DFT results

Crystal, Case, Functional, Remark, Result
interstitial H near the interface of SiO2 on Si0.75Ge0.25(110) strained to Si, "2.2 Å into the Si0.75Ge0.25 from interface 1, bonded to 2 Si at charge +1, bonded to 1 Si at charge -1", DFT-HSE06, one site in one model, "net spin moment of the cell at charge 0 1 μB; d(H–Si), shortest bond of the H atom, q = 0 1.526 Å; intrinsic atomic orbital (IAO) partial charge of H in charge state 0 -0.10 e; largest atomic Hirshfeld spin population, on Si, charge state 0 0.47 μB"
near-interface V_O–H defect in the o-HfO2(100)/a-SiO2 stack, 0.7 Å into the orthorhombic HfO2 from interface 1, DFT-HSE06, one site in one model, "net spin moment of the cell at charge -1 0.00 μB; d(H–Hf), shortest bond of the H atom, q = -1 1.933 Å; intrinsic atomic orbital (IAO) partial charge of H in charge state -1 -0.31 e"
interstitial C near the interface of HfO2/SiO2 on Si(001) (model 2), "0.1 Å into the amorphous SiO2 from interface 3, the second interface of SiO2 with HfO2, bonded to 2 O + 1 Si at charge +2, bonded to 1 Hf + 1 O + 1 Si at charge -1", DFT-HSE06, one site in one model, "net spin moment of the cell at charge +1 1 μB; d(C–O), shortest bond of the C atom, q = +1 1.362 Å; intrinsic atomic orbital (IAO) partial charge of C in charge state +1 0.01 e; largest atomic Hirshfeld spin population, on C, charge state +1 0.51 μB"
interstitial O near the interface of amorphous HfO2 on amorphous In2O3, "6.8 Å into the amorphous In2O3 from interface 1, bonded to 1 In + 2 O at charge +2, bonded to 4 In at charge -2", DFT-HSE06, one site in one model; the defect moves or rebonds away from this site; its depth differs with its charge, "net spin moment of the cell at charge -1 1 μB; d(O–In), shortest bond of the O atom, q = -1 2.019 Å; intrinsic atomic orbital (IAO) partial charge of O in charge state -1 -0.83 e; largest atomic Hirshfeld spin population, on O, charge state -1 0.50 μB"